Compound, Space group, System, Theory, Computed band gap [eV]
SnSi3, Pmmn, -, HISS+SOC, 1.0
VTaO4(0 0 1), P2_1/c, 7.5 Å thin film, r2SCAN+D3(BJ), 0.3